First-principles data

crystal & space group & system & theory & remark & result & experimental value \\
\hline
nickel hafnium arsenide (NiHfAs2) & Pnma, orthorhombic & (001) facet, film thickness 19.4 Å & HSE06 hybrid DFT & doubtful: it includes the strain energy of another functional's geometry & surface energy 1.3 J/m² & - \\
barium bismuth oxide (Ba4Bi2O) & I4mm, tetragonal & (100) facet, film thickness 5.2 Å & r2SCAN meta-GGA & - & ionization potential 2.3 eV & - \\
Mg4SnSiO8 & C2/m, monoclinic & neutral Sn-on-Mg antisite (4-fold site), 28-atom supercell, elemental reference states & HSE06 hybrid DFT & - & defect formation energy 4.8 eV & - \\
Li2MnTeO6 & C2, monoclinic & - & HSE06 hybrid DFT & - & energy of formation -1.6 eV per atom & - \\
rubidium aluminum sulfide (RbAlS2) & C2/c, monoclinic & - & r2SCAN meta-GGA & - & energy of formation -1.5 eV per atom & - \\
gold fluoride (AuF2) & Cmce, orthorhombic & sheet, 1-layer & DFT-LDA & - & density of states within about 0.2 eV of the Fermi level 0.628 states/eV per atom & - \\
yttrium nickel arsenide (YNi4As2) & P42/mnm, tetragonal & (001) facet, film thickness 9.3 Å & DFT-LDA & - & density of states within about 0.2 eV of the Fermi level 0.860 states/eV per atom & - \\
GeSe2 & I-42d, tetragonal & - & PBEsol+D3 & - & calculated widest gap near the Fermi level 1.620 eV; calculated gap between filled and empty levels 1.620 eV & GeSe2 (amorphous): optical gap = 2.25 eV \\
barium nickel palladium phosphide (Ba2Ni3PdP8) & P-4m2, tetragonal & - & HSE06 hybrid DFT & doubtful: the cell and its end members may not have kept one structure & energy of mixing from BaPd2P4 and BaNi2P4 in the I4/mmm structure 7.857 meV/atom & - \\
V15Rh intermetallic & Pm-3m, cubic & neutral Rh-on-vanadium antisite (site 2 of 4), calculated in a cell of 32 atoms & r²SCAN+SOC & - & density of states within about 0.4 eV of the Fermi level 1.232 states/eV per atom & - \\
magnesium scandium tin oxide (MgSc2SnO6) & P-3m1, trigonal & (10-10) facet, film thickness 11.6 Å & BLYP & doubtful: it includes the strain energy of another functional's geometry & surface energy 0.5 J/m² & - \\
BaPd2Al5 intermetallic & Immm, orthorhombic & neutral H interstitial, 32-atom supercell, elemental reference states & DFT (PBEsol) & - & defect formation energy -0.3 eV & - \\